First-principles data

According to PBEsol on HSE06 geometries, the (Mg_Al–Mg_Al) defect complex in w-AlN (charge +1, spin 3/2, about C1 symmetry, nucleus: N with 3 Al at 1.86 to 1.89 Å and 1 Mg at 2.01 Å, 3.18 Å from the atom with the most spin) (remark: not a gapped ground state in this method) has an isotropic ¹⁴N hyperfine coupling a of 1.29 MHz, an axial ¹⁴N hyperfine coupling b (A∥ = a + 2b) of 2.78 MHz, a quadrupole coupling eQVzz/h of ¹⁴N of 0.94 MHz and a net spin on the atom (in its Voronoi cell) of 0.196 electrons.